MgGeN2 [I-42d], (110) surface, 8.3 Å film by HSE06 => ionization potential 6.09 eV
Ti3Au4Al [I4/mmm] by GGA-PBEsol => DOS near E_F (about ±0.2 eV) 0.771 states/eV per atom, spin polarization around the Fermi energy 4.45 %, shear modulus (VRH average) 40.20 GPa, E_Hill 111.0 GPa, stiffness matrix element C11 219.4 GPa, stiffness matrix element C12 97.49 GPa
KHSe3 [P-1], (100) surface, 18.9 Å film by PBEsol+D3(BJ) => EA 3.88 eV
W₂RhAl₅ [P4/mmm], neutral Al-site vacancy (V_Al) (next to 6 Al, 2 Rh and 4 W), relative to the pure elements, supercell of 32 atoms by GGA-PBEsol (remark: doubtful) => defect formation energy 2.20 eV
Sc5SnBi4 [I4/m], (100) surface, 9.4 Å film by HSE06 => calculated VBM–CBM gap 0.00 eV
Ru₆CoAg [P4/mmm], substitutional Pd impurity at the Co site (Pd_Co), substitution level 1/4 by r²SCAN => substitutional energy 0.23 eV
Nb₂WTiO₈ [Cmmm] by GGA-PBEsol => ΔH_f -2.55 eV per atom
TaVMoC2 [R3m], (11-20) surface, 7.6 Å film by HISS+SOC (remark: doubtful: it includes the strain energy of another functional's geometry) => surface energy σ 3.30 J/m2
Sn₃Ge₄SeTe₆ [Cm], neutral Ge-site vacancy (V_Ge) (site 1 of 4), relative to the pure elements, supercell of 42 atoms by LDA => defect formation energy 0.37 eV
L21 MnFe₂Ge, (110)-oriented surface, t_film = 7.9 Å by GGA-PBEsol (remark: doubtful) => mean nearest-neighbor separation 2.385 Å, distance between the top and bottom atomic planes of the slab 6.280 Å, minimum interatomic distance 2.329 Å
Ti₅ZnAl₄ [P4/mmm], neutral Ti-site vacancy (V_Ti) (site 1 of 3), 40-atom supercell by OFR2 => DOS near E_F (about ±0.4 eV) 0.861 states/eV per atom
AgGa₇ [Fm3̄m], neutral interstitial Ga (Gaᵢ), 32-atom supercell by GGA-PBEsol (remark: doubtful: a reported test of magnetic order or of stability may not show what is said of it) => largest displacement of a host atom 0.810 Å